DFT results

Calculations on an H atom (of a hydroxyl; nearest O at 1.008 and 1.56 Å; its O has Ga at 1.83 Å (which has 4 O), Zn at 2.01 Å (5 O)) at interstitial H (charge +1; as a hydroxyl; nearest metals Ga at 2.3 Å, Ga at 2.4 Å, Zn at 2.5 Å, Zn at 2.6 Å and Ga at 3.1 Å) in amorphous InGaZnO_x (In/Ga/Zn molar ratio 1/4/1) with DFT-r2SCAN (remark: such values missed their lab check, which had only other elements; a learned potential made the glass) yield an electric quadrupole coupling constant C_Q of the ²H nucleus of 0.168 MHz and a η (EFG) of 0.18.
With HSE06 on r2SCAN geometries, we obtain for an H atom (of a hydroxyl; nearest O at 0.983 and 1.86 Å; its O has Ga at 1.88 Å (which has 4 O), In at 2.17 Å (5 O)) at an O vacancy holding two H (charge +2; as one H on metal and a hydroxyl; the missing O was bonded to 1 In and 2 Ga; nearest metals Ga at 1.9 Å, In at 1.9 Å, Ga at 3.1 Å, Ga at 3.2 Å and Ga at 3.6 Å) in amorphous InGaZnO_x (In/Ga/Zn molar ratio 2/3/1) (remark: such values missed their lab check, which had only other elements; a learned potential made the glass; includes a lasting rearrangement of the glass) an electric quadrupole coupling constant C_Q of the ²H nucleus of 0.240 MHz and a η (EFG) of 0.12.
With LAK on r2SCAN geometries, we obtain for an H atom (neighbours In at 1.79 Å (which has 4 O), In at 2.30 Å (4 O); nearest O at 2.61 and 2.76 Å) at an O vacancy with one H 2.3 Å away (charge -1; as H on metal; the missing O was bonded to 3 In and 1 Ga; the metals nearest to the vacant site are In at 1.9 Å, In at 1.9 Å, Ga at 2.1 Å, In at 2.6 Å and Ga at 3.6 Å) in amorphous InGaZnO4 (a-InGaZnO4) (remark: such values missed their lab check, which had only other elements; a learned potential made the glass; it may ionize in a larger cell; metals trap two of the electrons, and in HSE06 such forms are almost never as stable as charge +1) an electric quadrupole coupling constant C_Q of the ²H nucleus of 0.052 MHz and a η (EFG) of 0.22.
With LAK on r2SCAN geometries, we obtain for an H atom (of a hydroxyl; nearest O at 1.016 and 1.54 Å; its O has Ga at 1.81 Å (which has 4 O), Ga at 1.90 Å (4 O)) at interstitial H (charge -1; as a hydroxyl; nearest metals Ga at 2.4 Å, Ga at 2.6 Å, Ga at 2.6 Å, In at 2.7 Å and In at 3.4 Å) in amorphous ternary oxide containing indium and gallium in a mole ratio of 1 to 1 (remark: such values missed their lab check, which had only other elements; a learned potential made the glass; metals trap two of the electrons, and in HSE06 such forms are almost never as stable as charge +1) an electric quadrupole coupling constant C_Q of the ²H nucleus of 0.151 MHz and a η (EFG) of 0.17.
Calculations on an H atom (neighbours Ga at 1.69 Å (which has 4 O), Zn at 1.74 Å (4 O); nearest O at 2.44 and 2.53 Å) at an O vacancy holding two H (charge 0; as two H on metals; the missing O was bonded to 3 Ga; nearest metals Ga at 1.8 Å, Ga at 2.1 Å, Ga at 2.2 Å, Ga at 3.1 Å and Zn at 3.4 Å) in amorphous ternary oxide containing gallium and zinc in a mole ratio of 5 to 1 with HSE06 on r2SCAN geometries (remark: such values missed their lab check, which had only other elements; a learned potential made the glass) yield an electric quadrupole coupling constant C_Q of the ²H nucleus of 0.047 MHz and a η (EFG) of 0.82.
With LAK on r2SCAN geometries, we obtain for an H atom (neighbours In at 1.77 Å (which has 5 O); nearest O at 2.47 and 2.50 Å) at an O vacancy with one H 2.6 Å away (charge -1; as H on metal; the missing O was bonded to 3 In; the metals nearest to the vacant site are In at 1.7 Å, In at 1.8 Å, In at 2.3 Å, In at 3.1 Å and Ga at 3.4 Å) in amorphous In-Ga-Zn oxide (In:Ga:Zn = 2:1:1) (remark: such values missed their lab check, which had only other elements; a learned potential made the glass; it may ionize in a larger cell; metals trap two of the electrons, and in HSE06 such forms are almost never as stable as charge +1) an electric quadrupole coupling constant C_Q of the ²H nucleus of 0.052 MHz and a η (EFG) of 0.16.
With LAK on r2SCAN geometries, we obtain for an H atom (of a hydroxyl; nearest O at 0.983 and 1.73 Å; its O has Ga at 2.02 Å (which has 6 O), Zn at 2.11 Å (3 O), Zn at 2.12 Å (4 O)) at interstitial H (charge -1; as a hydroxyl; nearest metals Zn at 2.2 Å, Zn at 2.3 Å, Ga at 2.4 Å, Ga at 2.5 Å and Zn at 2.6 Å) in amorphous ternary oxide containing gallium and zinc in a mole ratio of 1 to 1 (remark: such values missed their lab check, which had only other elements; a learned potential made the glass; metals trap two of the electrons; includes a lasting rearrangement of the glass) an electric quadrupole coupling constant C_Q of the ²H nucleus of 0.229 MHz and a η (EFG) of 0.08.
With HSE06 on r2SCAN geometries, we obtain for an H atom (of a hydroxyl; nearest O at 0.973 and 2.02 Å; its O has In at 2.10 Å (which has 6 O), In at 2.27 Å (6 O), In at 2.48 Å (7 O)) at interstitial H (charge +1; as a hydroxyl; nearest metals In at 2.4 Å, In at 2.4 Å, In at 2.5 Å, In at 2.7 Å and In at 3.5 Å) in amorphous In2O3 (remark: such values missed their lab check, which had only other elements; a learned potential made the glass; the structure isn't a minimum in HSE06) an electric quadrupole coupling constant C_Q of the ²H nucleus of 0.274 MHz and a η (EFG) of 0.04.
Calculations on an H atom (neighbours Ga at 1.56 Å (which has 4 O); nearest O at 2.52 and 2.63 Å) at an O vacancy with one H 3.0 Å away (charge -1; as H on metal; the missing O was bonded to 3 Ga; the metals nearest to the vacant site are Ga at 1.0 Å, Ga at 1.8 Å, Ga at 2.5 Å, Ga at 3.0 Å and Ga at 3.2 Å) in amorphous Ga2O3 with LAK on r2SCAN geometries (remark: such values missed their lab check, which had only other elements; a learned potential made the glass; metals trap two of the electrons; includes a lasting rearrangement of the glass) yield an electric quadrupole coupling constant C_Q of the ²H nucleus of 0.075 MHz and a η (EFG) of 0.09.
Calculations on an H atom (neighbours In at 1.79 Å (which has 4 O), In at 2.27 Å (6 O); nearest O at 2.51 and 2.53 Å) at interstitial H (charge -1; as H on metal; nearest metals In at 1.8 Å, In at 2.3 Å, Ga at 2.5 Å, In at 3.2 Å and Ga at 3.5 Å) in amorphous In-Ga oxide (In:Ga = 2:1) with LAK on r2SCAN geometries (remark: such values missed their lab check, which had only other elements; a learned potential made the glass; usually not the lowest form at this charge) yield an electric quadrupole coupling constant C_Q of the ²H nucleus of 0.048 MHz and a η (EFG) of 0.33.
Calculations on an H atom (neighbours Ga at 1.78 Å (which has 4 O), In at 1.95 Å (4 O); nearest O at 2.36 and 2.39 Å) at interstitial H (charge -1; as H on metal; nearest metals Ga at 1.8 Å, In at 2.0 Å, In at 2.7 Å, Ga at 3.2 Å and In at 3.4 Å) in amorphous ternary oxide containing indium and gallium in a mole ratio of 1 to 2 with HSE06 on r2SCAN geometries (remark: such values missed their lab check, which had only other elements; a learned potential made the glass; usually not the lowest form at this charge) yield an electric quadrupole coupling constant C_Q of the ²H nucleus of -0.036 MHz and a η (EFG) of 0.88.